Computed values

strontium oxide (P6₃/mmc), wurtzite starting geometry; GW (G0W0 from r2SCAN); calculated min. direct gap 4.157 eV; vs expt.: SrO (NaCl structure, Fm-3m): smallest direct gap = 5.79 eV (2 K, at X)
RbAlPH (P6₃mc); B3LYP+SOC; calculated min. direct gap 3.732 eV; Hill-averaged shear modulus GH 26.22 GPa; Hill Young's modulus EH 64.12 GPa; C11 89.14 GPa; C12 28.45 GPa; C13 16.59 GPa
lithium metaplumbate (C2/c); CAM-B3LYP; calculated min. direct gap 5.606 eV
Ba₂CdF₆ (Immm); WC; calculated min. direct gap 4.736 eV
Ga₃AlP₂As₂ (R3m); HSE06; calculated min. direct gap 1.995 eV
LaAuS2 (Pnnm); Hartree-Fock; calculated min. direct gap 8.349 eV
CaN₂Cl₂ (C2/m), biaxial ε∥ = +0.8%, (001) plane; DD-r2SCANH; calculated min. direct gap 10.16 eV
KSnH (P21/m); MS2; calculated min. direct gap 0.645 eV
zinc sulfide (R3m), in the unit cell of ZnSe; HSE06; calculated min. direct gap 2.779 eV; vs expt.: ZnS (sphalerite, F-43m): band gap = 3.8 eV (p-type)
Rb3NbSe4 (I-43m); TPSSh; calculated min. direct gap 2.560 eV
MgLa₂SiO₆ (I4/m), biaxial ε∥ = -1.2%, (001) plane; DD-r2SCANH+SOC; calculated min. direct gap 5.857 eV
InGaAl₂Sb₄ (P4̄m2), at p = 3 GPa; PBEsol; calculated min. direct gap 0.653 eV
ScGe₂NbO₈ (I4̄m2), in the unit cell of YGe₂NbO₈; HSE06; calculated min. direct gap 4.688 eV
HfSn₃O₈ (P4̄m2), uniaxial strain ∥ [001]: -1%; HSE06; calculated min. direct gap 4.270 eV
Rb₃AuBr₂ (I4/mmm); TPSS; calculated min. direct gap 3.199 eV
Na₂BiInSe₄ (P2/m); HSE12s; calculated min. direct gap 2.046 eV; mh* (harmonic average over directions) 0.671 m₀
spinel cadmium indate (Fd3̄m); DSH; calculated min. direct gap 3.627 eV
Ga₇PSb₆ (I4̄m2), in the unit cell of Al₇PSb₆; HSE06; calculated min. direct gap 0.672 eV
LiNbO3-type zinc metatitanate (R3c), biaxial ε∥ = +1.5%, (0001) plane; DD-r2SCANH; calculated min. direct gap 5.062 eV; vs expt.: unstrained ZnTiO3 (R-3): band gap = 3.1 eV
NaLuRuH₆ (F4̄3m), [110]–[001] shear strain: +4.5%; PBEsol; calculated min. direct gap 2.553 eV
layered perovskite Rb₂MgF₄; PBEsol; calculated min. direct gap 6.556 eV
Ba2AgAuO4 (C2/m), on the lattice of Sr2AgAuO4; HSE06; calculated min. direct gap 2.942 eV
magnesium hexafluorogermanate (Fm3̄m); PBEsol; calculated min. direct gap 5.609 eV
SnSiO₄ (I4₁/a); HSE06; calculated min. direct gap 4.020 eV